{"formula": "RhAl₄", "sg": "No. 87", "xc": "DFT (r2SCAN)", "E_form [eV/atom]": -0.45}
{"formula": "Pd₅Pt₅Ru₂", "sg": "No. 47", "case": "superlattice with a 1 + 1 repeat", "xc": "revTPSS", "remark": "doubtful: it includes the strain energy of another functional's geometry", "E_form [eV/atom]": 0.06}
{"formula": "L10 NiFe", "sg": "No. 123", "xc": "RPA@PBEsol", "remark": "doubtful: it includes the strain energy of another functional's geometry", "E_form [eV/atom]": -0.08}
{"formula": "La₂FeIrPd₂Sb₄", "sg": "No. 99", "case": "superlattice with a 1 + 1 repeat", "xc": "DFT (PBEsol)", "E_form [eV/atom]": -0.76}
{"formula": "Hf₂NiCu₃AlGa", "sg": "No. 156", "case": "superlattice with a 1 + 1 repeat", "xc": "PET-OMat-S (machine-learned potential)", "E_form [eV/atom]": -0.39}
{"formula": "Fe₂Co₂Ni₃Pd₃", "sg": "No. 7", "case": "superlattice with a 2 + 2 repeat", "xc": "SevenNet-l3i5 (machine-learned potential)", "E_form [eV/atom]": 0.09}
{"formula": "Ta₄Nb₂Mo₃W₃", "sg": "No. 166", "case": "superlattice with a 2 + 2 repeat", "xc": "DFT (r2SCAN)", "E_form [eV/atom]": 0.04}
{"formula": "Cu4Ge2Se3S3", "sg": "Pmm2", "case": "2 + 2 superlattice", "xc": "TM", "remark": "doubtful: it includes the strain energy of another functional's geometry", "E_form [eV/atom]": -0.22}
{"formula": "Cr₃Co", "sg": "No. 223", "xc": "MS0", "E_form [eV/atom]": 0.25}
{"formula": "Sc₃BiS₂", "sg": "No. 71", "xc": "DFT (PBEsol)", "E_form [eV/atom]": -1.46}
{"formula": "MoIrCo₂", "sg": "No. 40", "xc": "DFT (r2SCAN)", "E_form [eV/atom]": -0.07}
{"formula": "CaCoSi", "sg": "No. 129", "xc": "DFT (LDA)", "remark": "doubtful: it includes the strain energy of another functional's geometry", "E_form [eV/atom]": -0.62}
{"formula": "Rb₂SrCaP₂", "sg": "No. 115", "xc": "SCAN", "E_form [eV/atom]": -0.90}
{"formula": "Rh₃Mg₂In", "sg": "No. 123", "xc": "hybrid DFT (HSE06)", "E_form [eV/atom]": -0.68}
{"formula": "Hf₂Zr₂MnFe₃", "sg": "No. 99", "case": "superlattice with a 2 + 2 repeat", "xc": "BEEF-vdW", "remark": "doubtful: it includes the strain energy of another functional's geometry", "E_form [eV/atom]": -0.23}
{"formula": "Co₂Zn₂SnGe", "sg": "No. 38", "case": "superlattice with a 1 + 1 repeat", "xc": "DFT (r2SCAN)", "E_form [eV/atom]": 0.02}
{"formula": "HfZrNb4N2", "sg": "P21/m", "case": "2 + 2 superlattice", "xc": "DFT (PBEsol)", "E_form [eV/atom]": -0.91}
{"formula": "Ga₂Al₂P₃Sb", "sg": "No. 156", "xc": "hybrid DFT (HSE06)", "remark": "doubtful: it includes the strain energy of another functional's geometry", "E_form [eV/atom]": -0.47}
{"formula": "TaAs", "sg": "No. 109", "xc": "DFT (r2SCAN)", "E_form [eV/atom]": -0.63}
{"formula": "AlInB₄", "sg": "No. 47", "case": "superlattice with a 1 + 1 repeat", "xc": "OFR2", "E_form [eV/atom]": 0.33}
{"formula": "Zr₂Ti₂IrCu", "sg": "No. 25", "case": "superlattice with a 2 + 2 repeat", "xc": "DFT (r2SCAN)", "E_form [eV/atom]": -0.37}
{"formula": "TaMo3", "sg": "Fm-3m", "xc": "AM05", "remark": "doubtful: it includes the strain energy of another functional's geometry", "E_form [eV/atom]": -0.11}
{"formula": "LaScPd2InGa", "sg": "P2/c", "case": "2 + 2 superlattice", "xc": "DFT (PBEsol)", "E_form [eV/atom]": -0.79}
{"formula": "Sr₄CuAuBi₂", "sg": "No. 129", "case": "superlattice with a 2 + 2 repeat", "xc": "DFT (r2SCAN)", "E_form [eV/atom]": -0.77}